{"formula": "Ti3Sr2BaO9", "sg": "#164", "case": "(0001) biaxial strain, ε = +2%", "xc": "GGA-PBE", "out-of-plane strain normal to (0001) [%]": -1.089}